{"formula": "monoclinic HfO2", "sg": "P21/c", "case": "La on Hf's site next to W on Hf's site, in its lowest form at each charge", "xc": "DD-r2SCAN", "remark": "not checked against measurements", "defect relaxation volume in charge state -1 at EF = E_VBM [Å3]": 13.2, "V_rel (q = -1, EF = CBM) [Å3]": 12.0}
{"formula": "glassy Ta₂O₅", "case": "one Ne atom, at one cell's bottleneck, in a ring of 5 Ta and 5 O atoms, centred 1.5 Å from the nearest atom of the undisturbed glass, closest contact Ne to O 2.29 Å", "xc": "r2SCAN+rVV10", "remark": "a learned potential made the glass; the top is approximate, as no saddle converged", "hopping distance for the barrier crossing [Å]": 3.7, "maximum net displacement of a glass atom in the jump over the barrier [Å]": 0.5, "energy barrier for that single jump from its higher-energy side at coarser settings [eV]": 0.38, "single-hop migration barrier from the deeper site (coarser settings) [eV]": 0.88}
{"formula": "C migration toward the Si-terminated (021) face of ZrSi₂ from below", "case": "axes c < a < b, 1.6 C atoms/nm², from its most stable site 2.58 to 5.16 Å deep to that up to 2.58 Å deep", "xc": "rev-vdW-DF2", "remark": "not checked against measurements", "ZPE-uncorrected overall barrier [eV]": 0.84, "zero-point energy correction to the barrier [eV]": -0.04, "kinetic prefactor (300 °C) [s⁻¹]": 9.9e+12}
{"formula": "symmetric Σ33 [11̄0] (118) tilt GB of fcc-Cu", "xc": "r2SCAN meta-GGA", "remark": "not checked against measurements", "ideal work of cleavage of the bulk crystal on the GB planes [J/m^2]": 3.65}
{"formula": "rhombohedral BaTiO3", "sg": "R3m", "case": "Cd on Ti's site", "xc": "r2SCAN with HSE06 band edges", "remark": "the host's gap is unsure; the carriers probably lie mostly on the host's atoms", "transition level ε(2-/0) measured from the VBM [eV]": 0.72, "transition level ε(2-/0) measured down from the CBM [eV]": 3.24}
{"formula": "a shorted capacitor of tetragonal (P4mm) PbZr0.5Ti0.5O3 (001) between Cr(001) electrodes", "case": "16 cation planes thick, ending in (Zr,Ti)O2 below and PbO above, ordered alloy, bcc Cr strained to fit the film, abrupt single-domain model, polarized away from the top interface, at the interface that the polarization points away from", "xc": "r2SCAN+rVV10", "remark": "not checked against measurements", "areal number density of film O to electrode Cr contacts [per nm²]": 6.3, "minimum distance between O in the film and Cr in the electrode [Å]": 1.69, "interatomic distance averaged over O(film)···Cr(electrode) contacts [Å]": 1.71, "areal number density of film Pb to electrode Cr contacts [per nm²]": 6.3, "minimum distance between Pb in the film and Cr in the electrode [Å]": 2.66, "interatomic distance averaged over Pb(film)···Cr(electrode) contacts [Å]": 2.66}
{"formula": "interstitially incorporated H close to where an amorphous HfO₂ film meets a single layer of WSe₂", "case": "depth of 5.6 Å in amorphous HfO₂ from interface 2, 1 O neighbor(s) in charge state +1, 3 Hf neighbor(s) in charge state -1", "xc": "TASK", "remark": "one site in one model; the same calculation in HSE06 missed its lab check", "U_eff (q = 0) [eV]": -4.04}
{"formula": "interstitial H near the interface of Al2O3 on In-terminated InAs(001)", "case": "0.9 Å into the amorphous Al2O3 from interface 2, the lower cation-terminated (001) face of InAs against Al2O3, bonded to 1 O at charge +1, bonded to 1 Al at charge -1, Fermi level at the VBM of InAs, against H2 molecules", "xc": "HSE06 hybrid DFT", "remark": "one site in one model; not converged with the cell's size; its depth differs with its charge; not checked against measurements", "defect formation energy in charge state -1 [eV]": 1.74}
{"formula": "an extra F atom in amorphous Ti42C17N41", "case": "mean over cells, no tunneling", "xc": "r2SCAN + harmonic transition-state theory", "remark": "not checked against measurements; a site's energy may be too low, if the glass itself settled; a cell of the glass isn't fully settled; the settled glass's own saddles weren't calculated, which makes the barrier unsure; a most stable site has a host atom moved to another place, and a lower one may have been missed; the glass itself settled at a site, which makes this unsure; for H in metallic glasses such barriers are mostly above the measured ones; a learned potential made the glass; may be off by several orders of magnitude", "base-10 logarithm of the diffusivity in m²/s at 25 °C": -51.7, "base-10 logarithm of the diffusivity in m²/s at 100 °C": -42.7, "base-10 logarithm of the diffusivity in m²/s at 400 °C": -26.7}
{"formula": "F-covered monoclinic HfO₂(1̄11), 18.3 F atoms/nm²", "case": "reaction Hf(NMe2)3* + F* + HNMe2(g) → Hf(NMe2)4* + HF(g) at a top Hf atom (originally bonded to 6 F; already out on the surface, 6.3 Å from its lattice site), reconstructed surface, 1.31 nm² cell", "xc": "RPBE//r2SCAN+rVV10", "remark": "not checked against measurements; includes a rearrangement of the surface; the surface has many rebuilt forms, and lower ones may exist; the surface is metastable, as it has a lower form", "reaction energy for uptake of the ligand [eV]": 2.96}
{"formula": "ZrB2", "sg": "P6/mmm", "case": "Cd migration by the vacancy mechanism, on Zr's site, paired with a vacancy of Zr, rich limits set by the pure elements or spontaneous vacancies, ignoring other compounds", "xc": "r2SCAN meta-GGA", "remark": "this method missed its lab check; may not be converged with the cell's size; diffusion in real samples may be far faster", "Zr-rich activation energy for diffusion via equilibrium vacancies [eV]": 10.30, "B-rich activation energy for diffusion via equilibrium vacancies [eV]": 7.10}
{"formula": "CCN(a) → CN(a) + C(a) on the platinum (111) surface", "xc": "RPBE//rev-vdW-DF2", "remark": "not checked against measurements", "reaction energy with each species adsorbed separately [eV]": 0.75}